compound  symmetry  system  functional  calculated band-gap energy [eV]
CuIn0.9Sc0.1O2  R-3m  random alloy  hybrid DFT (HSE06)  1.87
ZnSi0.5Ge0.5N2  Pna21  random alloy  hybrid DFT (HSE06)  4.10
Nb₂S₉  P1̄  -  r2SCAN+rVV10  1.33
Gd₂CBr  P6₃/mmc  -  DFT (r2SCAN)  0.00